We ran r2SCAN + T-matrix and Boltzmann transport on Ta replacing Al (Ta_Al) in sapphire (aluminium oxide) (charge state +2, free-carrier scattering neglected, directionally averaged) (remark: this method missed its lab check on dopants that give free carriers; the defect's scattering is probably a little low; may not be converged in the phonon mesh) and found that its phonon thermal conductivity at 300 K and a defect density of 1 × 10¹⁷ cm⁻³ is 39.5 W/m·K, its 300 K lattice thermal conductivity at a defect density of 1E18 cm-3 is 39.1 W/m·K, its κ_lat(300 K) at a defect concentration of 1×10¹⁹ cm⁻³ is 36.1 W/m·K, its κ_L at 300 K with 1 × 10²⁰ defects/cm³ is 25.4 W/m·K and its k_L (300 K, defect conc. 1e21 cm⁻³) is 10.3 W/m·K.